Simulation summary

1. Y-for-Ti substitution in amorphous TiSi, unweighted average over sites: RPBE on r2SCAN geometries (remark: not checked against measurements; a learned potential made the glass; sites were chosen for an easy hop of the host's atom) binding energy to a neighbouring Ti vacancy (positive if they attract) 0.48 eV
2. Zr-for-Ti substitution in amorphous Ti35Al15N50, unweighted average over sites: r²SCAN (remark: not checked against measurements; a learned potential made the glass; some hops don't start from their lowest state; only 2 sites gave a value; sites were chosen for an easy hop of the host's atom) binding energy to a neighbouring Ti vacancy (positive if they attract) 0.16 eV, activation energy of the vacancy hop relative to Ti's own (barrier difference less binding) -0.49 eV
3. K on Ti's site in amorphous Ti35Al15N50, mean over sites: RPBE on r2SCAN geometries (remark: not checked against measurements; a learned potential made the glass; only 1 site gave a value; sites were chosen for an easy hop of the host's atom) binding energy to a neighbouring Ti vacancy (positive if they attract) 1.32 eV, barrier to hop into a neighbouring Ti vacancy 0.09 eV